Simulation summary

(110) Li4O5U surface in I4/m, 4.7 Å thin film
functional: TASK
electron affinity: 2.58 eV

ordered In0.5Ga0.5As, (110) film, slab thickness of about 8 Å
functional: r2SCAN
electron affinity: 3.84 eV

Mo2Nb2O11 in R-3m, sheet, 1L
functional: HSE06+D3
electron affinity: 6.11 eV

Ca2BiF in P21/c, (110) surface, 10.6 Å film
functional: r²SCAN+D3(BJ)-ATM
electron affinity: 2.80 eV

Na4GaI5 in C2/m, (100) surface, 13.1 Å film
functional: N12
electron affinity: 2.03 eV

CdI2-type VBr2 in P-3m1, sheet, 4 layers
functional: r²SCAN+D3(BJ)
remark: not the ground state
electron affinity: 3.04 eV

AlAuBr3Cl, Se_Br center (site 2 of 3) in a sheet, 1/18 substitution
functional: PBEsol
remark: doubtful
electron affinity: 5.90 eV

(010) MgTe2 surface in Pnnm, 17.6 Å thin film
functional: r2SCAN
electron affinity: 4.01 eV

(11-20) AuBa2P surface in R-3m, 9.3 Å thin film
functional: r²SCAN+D3(BJ)
electron affinity: 2.37 eV

O2SrTl2 in R-3m, sheet, 3-layer
functional: vdW-DF-cx
electron affinity: 2.96 eV

(100) CdCsLiTe2 surface in I-4m2, 4.6 Å thin film
functional: PBEsol
electron affinity: 2.62 eV

Sr2Sb2Te in I4/mmm, (100) surface, 8.6 Å film
functional: r2SCAN
electron affinity: 3.78 eV

(100) Be2N2Sr surface in I4/mcm, 11.2 Å thin film
functional: SG4
electron affinity: 2.99 eV

(100) AcBrO surface in P4/nmm, 10.7 Å thin film
functional: PBEsol
electron affinity: 1.62 eV

(11-20) GeHgSe surface in P3m1, 7.9 Å thin film
functional: HSE06
remark: doubtful: this k-mesh is coarse for a metal
electron affinity: 3.80 eV

Ge2O3 in R-3, sheet, 2-layer
functional: r²SCAN+rVV10
electron affinity: 2.45 eV

(110) PS3Tl surface in Immm, 20.5 Å thin film
functional: PBEsol
electron affinity: 4.08 eV

(010) Cd2OS surface in Cm, 7.7 Å thin film
functional: HISS
electron affinity: 4.13 eV

Mg2GeSi2O8 in C2/m, (001) surface, 7.6 Å film
functional: HSE06
electron affinity: 3.92 eV

(100) FrH5Rb4 surface in Immm, 8.5 Å thin film
functional: rSCAN
electron affinity: 0.71 eV

SnGe in P63/mmc, (0001) surface, 21.2 Å film, hydrogen-capped
functional: HSE06
electron affinity: 4.31 eV

(11-20) Br6CsMnY surface in P312, 10.5 Å thin film
functional: LDA
electron affinity: 3.87 eV

Rb2P2MnS6 in P21/c, (010) surface, 6.1 Å film
functional: PBEsol
electron affinity: 2.99 eV

(100) Hf2Mg3N6Ti surface in C2/m, 13.2 Å thin film
functional: HSE06
electron affinity: 2.41 eV

(101) Ba3Lu2O6 surface in I4/mmm, 8.4 Å thin film
functional: HSE06
electron affinity: 1.14 eV

GeS2Se4Sn2 in C2/m, sheet, 2-layer
functional: rVV10
electron affinity: 5.79 eV

MoSeTe in Pnnm, sheet, 3-layer
functional: rVV10
electron affinity: 4.12 eV

Br3In2P3Si2, sheet
functional: PBEsol
remark: doubtful
electron affinity: 4.21 eV

Ca2Cl2S in R-3m, sheet, 3-layer
functional: TASK
electron affinity: 2.30 eV

(010) Cd2CuInSe4 surface in Cm, 6.3 Å thin film
functional: HSE06
electron affinity: 4.01 eV

(001) K2Pd3Te4 surface in Fmmm, 6.7 Å thin film
functional: PBEsol
electron affinity: 2.94 eV

(010) BaCuSe3Y surface in P21/m, 8.2 Å thin film
functional: PBEsol
electron affinity: 3.12 eV